First-principles data

formula & symmetry & theory & shear modulus G [GPa] & Young's modulus (Y) [GPa] \\
\hline
trigonal P2 Ti1 W1 & P3̄m1 & r²SCAN & 129 & 315 \\
rhombohedral Mg1 O1 Y2 & R3̄m & PBEsol & 38.1 & 96 \\
orthorhombic N2 O1 Ti1 Zn2 & Cmc2₁ & r²SCAN & 51 & 135 \\
tetragonal Fe13 Rh3 & P4/mmm & r²SCAN & 85 & 223 \\
cubic P1 S3 Th4 & Pm3̄m & r²SCAN & 45 & 121 \\
hexagonal N1 Sc2 Sn1 & P6₃/mmc & r²SCAN+rVV10 & 84 & 204 \\
orthorhombic Bi1 Hf1 & Cmcm & r²SCAN+rVV10 & 57 & 143 \\
orthorhombic Ba2 O5 Se1 & Pnma & r²SCAN & 35 & 90 \\